crystal	case	functional	H-F distance (forming bond) [Å]	H-F Mayer bond order (forming bond)
the transition state of the gas-phase protolysis NbH2F3 + H2 → NbH3F2 + HF	singlet path	ωB97X-D3(BJ)	1.14	0.46
transition state for the gas-phase protolysis reaction WCl2F4 + HCl → WCl3F3 + HF	on the singlet potential energy surface	ωB97X-D3(BJ)	1.22	0.34
transition state for the gas-phase protolysis reaction MoF6 + CH3CH2OH → Mo(CH3CH2O)F5 + HF	on the singlet potential energy surface	ωB97X-D3(BJ)	1.09	0.58